Calculated properties

## polar orthorhombic (Pca21) Hf0.5Zr0.5O2 with Ge on 6.25% of the cation sites and uncompensated vacancies on 3.12% of the O sites, stress-free, one quasi-random Hf15Zr15Ge2O62 cell, single domain, axis 1 the long one and 3 along the polarization as counted from fluorite
LDA results
remark: not checked against measurements
piezoelectric constant e31: -2.06 C/m²
piezoelectric constant e32: -2.12 C/m²
piezoelectric constant e15: -0.62 C/m²
piezoelectric constant e24: 0.60 C/m²

## polar orthorhombic (Pca21) ZrO2, (001) film at -3% biaxial strain, single domain, axis 1 the long one and 3 along the polarization as counted from fluorite
PBEsol results
remark: not checked against measurements
piezoelectric constant e31: -0.58 C/m²
piezoelectric constant e32: -2.05 C/m²
piezoelectric constant e15: 0.01 C/m²
piezoelectric constant e24: 0.96 C/m²

## polar orthorhombic (Pca21) ZrO2 with Al on 6.25% of the cation sites and compensating vacancies on 1.56% of the O sites, stress-free, one quasi-random Zr30Al2O63 cell, single domain, axis 1 the long one and 3 along the polarization as counted from fluorite
r²SCAN+rVV10 results
remark: not checked against measurements
piezoelectric constant e31: -1.21 C/m²
piezoelectric constant e32: -2.07 C/m²
piezoelectric constant e15: -0.14 C/m²
piezoelectric constant e24: 1.05 C/m²

## polar orthorhombic (Pca21) Hf0.5Zr0.5O2 with W on 12.5% of the cation sites and compensating vacancies on 6.25% of the cation sites, stress-free, one quasi-random Zr14Hf12W4O64 cell, single domain, axis 1 the long one and 3 along the polarization as counted from fluorite
r²SCAN+rVV10 results
remark: not checked against measurements; the polar phase is strongly distorted
piezoelectric constant e31: -1.62 C/m²
piezoelectric constant e32: -0.92 C/m²
piezoelectric constant e15: -0.27 C/m²
piezoelectric constant e24: 0.19 C/m²

## polar Pca2₁ phase of Hf0.5Zr0.5O2 with 6.25 cat.% Ba and compensating vacancies on 3.12% of O sites, (111)-oriented film, ε = +2% (biaxial), one Hf15Zr15Ba2O62 special quasirandom structure, monodomain, x1 along the long cell axis, x3 along P referenced to fluorite
r2SCAN results
remark: not checked against measurements; the polar phase is strongly distorted
piezoelectric constant e31: -3.48 C/m²
piezoelectric constant e32: -3.18 C/m²
piezoelectric constant e15: -0.63 C/m²
piezoelectric constant e24: 0.41 C/m²

## B-doped wurtzite GaN with B on 12.5% of cation sites, fully relaxed, single Ga42B6N48 SQS, single domain
HSE06 results
remark: not checked against measurements
piezoelectric constant e31: -0.30 C/m²
piezoelectric constant e15: -0.19 C/m²
piezoelectric constant e31,f of a clamped film: -0.40 C/m²

## Hf0.5Zr0.5O2 in space group Pca2₁ (No. 29), (001)-oriented film, ε = -3% (biaxial), one Hf16Zr16O64 special quasirandom structure, monodomain, x1 along the long cell axis, x3 along P referenced to fluorite
LDA results
remark: not checked against measurements
piezoelectric constant e31: -0.53 C/m²
piezoelectric constant e32: -1.76 C/m²
piezoelectric constant e15: 0.06 C/m²
piezoelectric constant e24: 0.94 C/m²

## wurtzite GaN with Sb on 33.3% of the cation sites, stress-free, one quasi-random Ga32Sb16N48 cell, single domain
PBEsol results
remark: not checked against measurements
piezoelectric constant e31: -0.48 C/m²
piezoelectric constant e15: -0.02 C/m²
piezoelectric constant e31,f of a clamped film: 0.00 C/m²

## polar Pca2₁ phase of Hf0.5Zr0.5O2 with 18.8 cat.% Sc and compensating vacancies on 4.69% of O sites, fully relaxed, one Hf13Zr13Sc6O61 special quasirandom structure (SQS), single-domain, x_1 along the long axis and x_3 along P, with P referenced to fluorite
PBEsol results
remark: not checked against measurements; the polar phase is strongly distorted; a more distorted form of the stress-free polar phase is lower
piezoelectric constant e31: 0.87 C/m²
piezoelectric constant e32: -0.65 C/m²
piezoelectric constant e15: 0.38 C/m²
piezoelectric constant e24: 0.98 C/m²

## Y,Ge-codoped polar orthorhombic (Pca2_1) ZrO2 with Y on 12.5% and Ge on 6.25% of the cation sites and compensating vacancies on 3.12% of the O sites, fully relaxed, one Zr26Y4Ge2O62 special quasirandom structure (SQS), single-domain, x_1 along the long axis and x_3 along P, with P referenced to fluorite
LDA results
remark: not checked against measurements; the polar phase is strongly distorted
piezoelectric constant e31: 1.79 C/m²
piezoelectric constant e32: -0.68 C/m²
piezoelectric constant e15: 0.18 C/m²
piezoelectric constant e24: 0.84 C/m²

## polar Pca2₁ phase of Hf0.5Zr0.5O2 with 3.12 cat.% Ba and compensating vacancies on 1.56% of O sites, (001)-oriented film, ε = -2% (biaxial), one Zr16Hf15BaO63 special quasirandom structure, monodomain, x1 along the long cell axis, x3 along P referenced to fluorite
r²SCAN+rVV10 results
remark: not checked against measurements
piezoelectric constant e31: -0.86 C/m²
piezoelectric constant e32: -1.85 C/m²
piezoelectric constant e15: -0.06 C/m²
piezoelectric constant e24: 0.73 C/m²

## polar Pca2₁ phase of ZrO2 with 12.5 cat.% Gd and compensating vacancies on 3.12% of O sites, (111)-oriented film, ε = +2% (biaxial), one Zr28Gd4O62 special quasirandom structure, monodomain, x1 along the long cell axis, x3 along P referenced to fluorite
PBEsol results
remark: not checked against measurements; the polar phase is strongly distorted; a more distorted form of the stress-free polar phase is lower
piezoelectric constant e31: -0.84 C/m²
piezoelectric constant e32: -1.47 C/m²
piezoelectric constant e15: -0.02 C/m²
piezoelectric constant e24: 0.96 C/m²